Computed values

At the r2SCAN level, epsilon-Ag2V4O11 (space group C2/m) shows a static dielectric constant κ of 33.7. At the r2SCAN level, Sr3La4O9 (strontium lanthanum oxide) (space group R3) shows a static dielectric constant κ of 36.4.